DFT results

Within hybrid DFT (HSE06), a V_O + NH complex near the a-HfO<sub>2</sub>/a-In<sub>2</sub>O<sub>3</sub> interface (1.3 Å deep in a-In<sub>2</sub>O<sub>3</sub>, measured from interface 1) (remark: one site in one model; a metastable level; the glass itself may hold the carrier; this method missed its lab check) is found to have an E(+1/0) − E<sub>V</sub>, with E<sub>V</sub> of amorphous In<sub>2</sub>O<sub>3</sub> of 1.33 eV.